Calculated properties

Within revPBE, a (100)-oriented AgCuIn$_4$ surface (space group I422) (slab thickness = 13.5 Å) is found to have an electron work function of 3.68 eV. Within DFT (PBEsol), CuTi$_2$ (space group I4/mmm) is found to have a volume per atom of 14.8 Å³/atom.